DFT results

- ordered W0.5Mo0.5Te2, nanosheet: PBEsol conduction band minimum below the vacuum level 3.66 eV
- H2FeSO5 (#15), chlorine-for-oxygen substitution (Cl_O) (4-fold site), sublattice concentration 1/20: r2SCAN total spin moment m_s of the cell 15 Bohr magnetons, maximum site-projected spin moment 3.495 Bohr magnetons
- Al2CS (#160), (11-20) surface plane, slab thickness = 8.5 Å: PBEsol work function φ 4.04 eV
- Cu3In2AlO6 (#12): r2SCAN+rVV10 (remark: doubtful) hole eff. mass (directional harmonic avg.) 2.777 m_e
- ordered ZnS0.5Te0.5 (#156), aluminum-for-zinc substitution (Al_Zn) (next to 4 Te), doped with 25% aluminum: r2SCAN lattice parameter along the a axis 4.042 Å, lattice parameter c 13.87 Å, doped-site bond distance d_avg, averaged over the 4 nearest neighbours 2.683 Å
- delta-Ni2Al3: PBE enthalpy of formation -0.62 eV atom⁻¹; vs measured: formation enthalpy = -282.6 kJ/mol (δ)
- In2CS (#160), gallium-for-indium substitution (Ga_In) (4-fold site), sublattice concentration 1/26: PBE+D3(BJ) (remark: doubtful: it includes the strain energy of another functional's geometry) substitutional energy -0.52 eV
- ThRhGa (P-62m): r2SCAN mass per unit volume 11.03 g cm⁻³, average nearest-neighbor distance 2.794 Å, lattice parameter along the a axis 7.182 Å, lattice parameter c 4.093 Å, average bond length from Ga to its 6 closest atoms 2.789 Å; vs measured: a = 7.214, c = 4.044 Å (Fe2P type)
- Pt2GeSi (P21/m), (010) surface, 7.3 Å film: PBEsol surface energy per unit area 1.51 J/m2
- TiGeSi (F222), (110) surface, 8.4 Å film: optB88-vdW (remark: doubtful: it includes the strain energy of another functional's geometry) surface energy per unit area 1.93 J/m2
- InSbSe3, nanosheet: vdW-DF-cx calculated energy band gap 0.71 eV
- rutile SnO2 (P42/mnm), neutral O vacancy, 24-atom cell, Sn-rich: PBEsol+D3(BJ) (remark: doubtful: it includes the strain energy of another functional's geometry) E_f 1.45 eV
- NbWS4 (#187), antimony-for-niobium substitution (Sb_Nb), sublattice concentration 1/4: vdW-DF (remark: doubtful: it includes the strain energy of another functional's geometry) substitutional energy 5.16 eV
- ordered PtSi0.25Ge0.75 (#6): PBEsol mass per unit volume 13.43 g cm⁻³, average nearest-neighbor distance 2.464 Å, lattice parameter along the a axis 5.710 Å, b 3.680 Å, lattice parameter c 6.038 Å, β angle of the conventional unit cell 90.20 deg
- GeSSe (P-3m1), neutral S-on-Ge antisite (next to 6 Se), 54-atom cell, from the pure elements: PET-OMat-S (machine-learned potential) (remark: doubtful: it includes the strain energy of another functional's geometry) E_f 1.27 eV
- CoCu3 (#221): PBE (remark: doubtful) electronic DOS in a window of about ±0.4 eV centered on the Fermi energy 1.053 states/eV per atom, spin polarization near the Fermi level -70.36 %
- rock salt ScN (#225), (001) surface plane, slab thickness = 20.3 Å: PBE0 calculated E_g (direct) 1.595 eV; vs measured: bulk ScN (rock-salt, Fm-3m): smallest direct gap = 2.1 eV
- PbSnO3 (#63), neutral lead-on-tin antisite defect (Pb_Sn), 30 atoms per supercell, pure elements as reference: r2SCAN+D3(BJ) E_f 2.57 eV
- ZB InP, (110) surface plane, slab thickness = 16.6 Å: HSE06@PBE conduction band minimum below the vacuum level 3.91 eV; vs measured: electron affinity = 4.38 eV (single crystal, (110) face, photoelectric threshold minus gap)
- zinc blende HgSe, (110) surface plane, slab thickness = 8.7 Å: rSCAN (remark: doubtful: it includes the strain energy of another functional's geometry) surface energy per unit area 0.18 J/m2
- Zr2O3Se (#25), vanadium-for-zirconium substitution (next to 6 O), sublattice concentration 1/8: PBE (remark: doubtful) maximum site-projected spin moment 0.945 Bohr magnetons
- La2Ni2Pd2Zn3Ge3 (#164): PBE (remark: doubtful: it includes the strain energy of another functional's geometry) enthalpy of formation -0.49 eV atom⁻¹
- NbTi3O8 (#65), neutral missing titanium atom (V_Ti) (site 2 of 2), supercell size: 24 atoms: r2SCAN average outward displacement of the defect's nearest neighbors 0.138 Å, maximum atomic displacement in the host lattice 0.183 Å
- CrFeBr6 (#146), nanosheet, 1 ML: rev-vdW-DF2 (remark: not the ground state) VBM depth below vacuum 6.55 eV
- ordered Ta0.5Nb0.5TiO4 (#47): r2SCAN average volume per atom 11.2 A^3/atom
- 2H-WTe2: LDA (remark: doubtful) hole eff. mass (directional harmonic avg.) 1.275 m_e
- Nb2S5 (#59), (010) surface plane, slab thickness = 7.5 Å: HSE06 (remark: doubtful: the step to a band edge, which was taken from another method's bands, may not hold here) calculated energy band gap 0.21 eV
- Ru3Ga4 (#2), aluminum-for-gallium substitution (Al_Ga) (6-fold site), -0.5% biaxial strain in the (100) plane, 1/20 doping: PBEsol electronic DOS in a window of about ±0.4 eV centered on the Fermi energy 0.715 states/eV per atom
- InGaAlAs3 (#156), (11-20) surface plane, slab thickness = 6.2 Å: HSE06@PBE conduction band minimum below the vacuum level 4.48 eV
- Hf2CO (#166): SevenNet-0 (machine-learned potential) K_0 212 GPa
- KNaH2SeS (#6): r2SCAN CBM effective mass 0.38 m_e
- zuktamrurite (FeP2), (010) surface plane, slab thickness = 14.1 Å: PET-OMat-S (machine-learned potential) surface energy per unit area 1.67 J/m2